First-principles data

Task: estimate the r2SCAN + spin-orbit coupling result for holes in Ba4Se3S (space group R-3m).
Answer: max. power factor/τ (Seebeck magnitude ≥ 100 μV/K, T = 300 K) 8.7 ×10¹⁰ W/(m K² s)

Q: What does r2SCAN + spin-orbit coupling give for hole-type charge carriers in V2CdO6 (space group #12)?
A: The (S²σ/τ)_max at T = 300 K is 26 ×10¹⁰ W/(m K² s), the (S²σ/τ)_max at T = 600 K is 30 ×10¹⁰ W/(m K² s) and the (S²σ/τ)_max at T = 900 K is 31 ×10¹⁰ W/(m K² s).